Computed values

Crystal & Space group & System & Functional & Remark & ΔEf [eV/atom] \\
\hline
VNbS5 & P21/m, #11 & nanosheet, 1 layer & PET-OMat-S (machine-learned potential) & doubtful: it includes the strain energy of another functional's geometry & -0.83 \\
Mn4CaGe6 & I-42m, #121 & - & PET-OMat-S (machine-learned potential) & - & -0.16 \\
Zn5CdSnO8 & Immm & - & DFT (r2SCAN) & - & -1.51 \\
AuSb & Pnma & - & r2SCAN-L & doubtful: it includes the strain energy of another functional's geometry & 0.06 \\
CuSc2Se & Cmcm, #63 & - & hybrid DFT (HSE06) & doubtful: it includes the strain energy of another functional's geometry & -1.02 \\
Hf5Te4 & I4/m, #87 & - & DFT (r2SCAN) & - & -0.72 \\
Sn2TiO4 & P42/mbc & - & DFT (LDA) & doubtful: it includes the strain energy of another functional's geometry & -2.32 \\
ordered Mg0.5Cd0.5S0.75Se0.25 & P4/mmm, #123 & - & DFT (r2SCAN) & - & -1.14 \\
BiInAuAgSn & P3m1, #156 & - & vdW-DF3-opt2 & doubtful: it includes the strain energy of another functional's geometry & 0.11 \\
TaAgSeS2 & Cmcm, #63 & - & PET-OMAD-S (machine-learned potential) & - & -0.65 \\
CaLa2Pd2 & P4/mbm & - & r2SCAN+SOC & doubtful: it includes the strain energy of another functional's geometry & -0.67 \\
Pt4Co2Fe3 & C2/m, #12 & - & DFT (r2SCAN) & doubtful: it includes the strain energy of another functional's geometry & -0.25 \\
AlPdSrBa & R3m, #160 & - & DFT (LDA) & doubtful: it includes the strain energy of another functional's geometry & -0.43 \\
Cu3S2Cl2 & I213 & - & DFT (r2SCAN) & - & -0.33 \\
FeTi4 & I4/m, #87 & - & OFR2 & doubtful: it includes the strain energy of another functional's geometry & -0.14 \\
Ti2Sn3Se10 & C2/m & - & DFT (LDA) & doubtful: it includes the strain energy of another functional's geometry & -0.61 \\
VNbZrGe6 & P2, #3 & - & hybrid DFT (HSE06) & - & -0.37 \\
VNb3B4 & Pc, #7 & - & DFT (PBEsol) & - & -0.80 \\
W3Au & Pm-3n & - & DFT (r2SCAN) & - & 0.38 \\
Pt2LaGe & Pnma, #62 & - & hybrid DFT (HSE06) & doubtful: it includes the strain energy of another functional's geometry & -1.15 \\
Hf3Ti2S4Se6 & Cm & - & rVV10 & - & -1.34 \\
AgYSe2 & P-3m1, #164 & - & DFT (r2SCAN) & - & -1.42 \\
ZnCuCsSe2 & Cmme, #67 & - & PBEsol+D3 & doubtful: it includes the strain energy of another functional's geometry & -0.68 \\
NbVMoSi & Ama2 & - & optB88-vdW & doubtful: it includes the strain energy of another functional's geometry & -0.33 \\
PrGeSi & Imma, #74 & - & DFT (PBEsol) & - & -0.66 \\
Ag2PdF5 & C2/c, #15 & - & SevenNet-l3i5+D3(BJ) (machine-learned potential) & - & -1.16 \\
InCaClBr2 & Cmcm, #63 & - & DFT (PBEsol) & - & -1.68 \\
W5Ti3O16 & P1, #1 & - & DFT (PBEsol) & - & -2.28 \\
MoTe2 & - & nanosheet & LAK & - & -0.21 \\
MgSc2GeO6 & R3 & - & GAM & doubtful: it includes the strain energy of another functional's geometry & -2.41 \\
LaCa2N2 & R-3m, #166 & - & r2SCAN+SOC & - & -1.13 \\
W3V5 & Cmmm, #65 & - & hybrid DFT (HSE06) & - & -0.06 \\